DFT results

We ran RPBE on Ti substituting for Cu at the Σ5 (310)[001] symmetric tilt grain boundary in fcc Cu (one Ti atom per 0.20 nm² of boundary, pulled along its normal at 0 K with the lateral lattice held, 40-site bicrystal 3.6 Å across at its narrowest with boundaries 12 Å apart) (remark: not checked against measurements) and found that its change in ideal tensile strength relative to the clean grain boundary is 30.7 %.